DFT results

Compound	Space group	System	Method	Remark	Result	lab value
HfTa2C3	I4/mmm	O substituting for C (next to 4 Hf and 2 Ta), 1 in 15	r2SCAN+D3(BJ)	-	substitution energy -3.35 eV	-
NaLuS<sub>2</sub>	R-3m, rhombohedral	-	r²SCAN	-	unit-cell edge length a 3.888 angstrom; unit-cell edge length c 19.78 angstrom; theoretical density 5.042 g/cc; average nearest-neighbour interatomic distance 2.740 angstrom; shortest nearest-neighbor distance 2.692 angstrom	a = 3.885, c = 19.87 Å (α-NaFeO2 type, X-ray diffraction)
InGa2Al3N6	Cm	neutral Ga vacancy (site 1 of 2), 36-atom cell	LDA	-	total spin magnetic moment of the cell 3 Bohr magnetons; largest local magnetic moment (spin contribution) 0.673 Bohr magnetons	-
delafossite AgGaO<sub>2</sub>	R-3m, rhombohedral	neutral oxygen self-interstitial, 28-atom supercell, elemental reference states	PBEsol+D3	doubtful: it includes the strain energy of another functional's geometry	formation energy 1.88 eV	-
TiSn<sub>2</sub>S<sub>6</sub>	-	isolated sheet	PBEsol	-	unit-cell edge length a 3.552 angstrom; b 18.69 angstrom; average nearest-neighbour interatomic distance 2.490 angstrom; separation of the outermost nuclei along the surface normal 2.959 angstrom; mean bond length at the Sn site for 6-fold coordination 2.554 angstrom	-
BP	-	sheet	HSE06@PBE	-	theoretical VBM–CBM gap 1.35 eV	-
(010) PdCuSn<sub>2</sub> surface	Pnnm, orthorhombic	film thickness 10.6 Å	PET-OMat-S (machine-learned potential)	-	specific surface energy 0.69 J m-2	-
Ta<sub>3</sub>Nb<sub>2</sub>WC<sub>6</sub>	P-62m, hexagonal	-	PET-OMat-S (machine-learned potential)	-	E<sub>form</sub> -0.20 eV/atom	-
AlB<sub>4</sub>N<sub>3</sub>P<sub>2</sub>	Cm, monoclinic	-	PBEsol	-	unit-cell edge length a 10.29 angstrom; b 2.739 angstrom; unit-cell edge length c 7.479 angstrom	-
Laves phase RbBi<sub>2</sub>	-	cesium incorporated on the rubidium sublattice, 1 out of 8	PBE	-	substitution energy 0.00 eV	-
ScTaO<sub>4</sub>	Cmmm, orthorhombic	-	B3LYP	-	theoretical VBM–CBM gap 4.40 eV	-
Sn<sub>3</sub>Si<sub>5</sub>	P1, triclinic	antimony incorporated on the silicon sublattice (site 4 of 5), 1 out of 20	PET-OMAD-S (machine-learned potential)	-	substitution energy 0.26 eV	-
ZnGeN2	R3m	neutral N interstitial, 28-atom cell	mBJ	-	theoretical maximum gap around the Fermi energy 0.633 eV; theoretical energy separation between the highest filled and lowest empty states 0.000 eV	undoped ZnGeN2 (Pna21): band gap = 3.4 eV (photoluminescence)
HfSnSe4	I41/a	(001) surface, 6.9 Å film	PBEsol	-	work function φ 5.86 eV	-
TiNiGe	Pnma, orthorhombic	neutral hydrogen at an interstitial site, calculated in a cell of 24 atoms	LDA	doubtful	total spin magnetic moment of the cell 0.002 Bohr magnetons; largest local magnetic moment (spin contribution) 0.000 Bohr magnetons	-
TiHfCN	P4mm, tetragonal	oxygen incorporated on the nitrogen sublattice (next to 1 Hf and 5 Ti), 1 out of 8	r²SCAN	-	substitution energy -1.76 eV	-
ScInN2	P2/m	neutral In vacancy (site 2 of 2), 24-atom cell, from the pure elements	r²SCAN	doubtful: it includes the strain energy of another functional's geometry	formation energy 5.41 eV	-
CdI2-type HfSe<sub>2</sub>	-	isolated sheet, 1-layer-thick film	PBE0@PBE	-	electron affinity 4.31 eV	-
NaCuZn<sub>2</sub>H<sub>6</sub>	Fm-3m, cubic	-	PBEsol	doubtful: it includes the strain energy of another functional's geometry	energy relative to the composition-weighted average of NaZnH<sub>3</sub> and CuZnH<sub>3</sub> in their Pm-3m forms 8.452 meV atom⁻¹	-
GaAlSb<sub>2</sub>	R3m, rhombohedral	neutral gallium-on-antimony antisite defect (next to 3 Al and 1 Ga), calculated in a cell of 28 atoms	rev-vdW-DF2	-	theoretical energy separation between the highest filled and lowest empty states 0.000 eV	-
(11-20) ScAlN<sub>2</sub> surface	R-3m, rhombohedral	film thickness 9.2 Å	PBE	-	theoretical VBM–CBM gap 0.97 eV	-
Pt<sub>8</sub>In<sub>2</sub>As	P4/mmm, tetragonal	lead incorporated on the indium sublattice, 1 out of 8	r²SCAN	-	density of states N(E) averaged over approximately E<sub>F</sub> ± 0.4 eV 0.415 states/eV per atom	-
SbBr<sub>3</sub>	C2/m, monoclinic	isolated sheet, 1-layer-thick film	PBE+D3(BJ)	-	cleavage energy E<sub>cl</sub> 0.18 J m-2	-
Ge<sub>3</sub>SiO<sub>8</sub>	P2/m, monoclinic	-	HSE06@PBE	-	theoretical VBM–CBM gap 4.24 eV	-